According to r2SCAN, a neutral missing O atom (v_O) (2-fold site) in a sheet of tungsten molybdenum oxide (WMo2O8) (33-atom simulation cell) (remark: doubtful) has a workfunction of 6.01 eV.
According to PBEsol, ordered In0.8Ga0.2As0.8Sb0.2 (space group No. 8) has a lowest optical phonon frequency at Γ (imaginary shown as negative) of 37.24 cm^-1.
At the TASK level, the (100) surface plane of FePtCu intermetallic (space group No. 44) (6.7 Å thick film) shows a workfunction of 4.22 eV.
According to HSE06, Gd incorporated on the Ba sublattice (Gd_Ba) (site 2 of 2) in barium zirconium titanium oxide (Ba3Zr2TiO9) (space group No. 164) (1/9 substitution) (remark: doubtful) has a total spin magnetic moment of the cell of 6.75 μB and a maximum site-projected spin moment of 6.960 μB.